{"compound": "BaSnF₆ (011̄2) grown on ScNbO₄ (110)", "method": "r²SCAN+rVV10", "work of separation [J/m²]": 1.34, "shortest distance across [Å]": 2.00, "interface dipole [eV]": -0.25}
{"compound": "NiGe(101)/Ge(111) contact with Si dopant atoms on interfacial Ge sites", "system": "1.79×10¹⁴ per cm²", "method": "HSE06", "remark": "an idealized interface; the same calculation in r2SCAN failed its lab check", "segregation energy (from the interior of Ge) [eV]": -0.25, "segregation energy (from the interior of NiGe) [eV]": 0.07, "partition energy (inside NiGe less inside Ge) [eV]": -0.31}